Simulation summary

r²SCAN run on BaSi2 in P6/mmm, Li substituting for Si, 1 in 24 finished: a = 4.139 Å, lattice parameter c = 5.138 Å, average of the 3 shortest interatomic distances from the doping site = 2.480 Å, relative change in mean atomic volume = 0.879 %
r²SCAN run on CdHg2Te3 in Pm, Bi substituting for Cd (site 1 of 2), 1 in 4 (remark: doubtful) finished: energy of substitution = 1.9 eV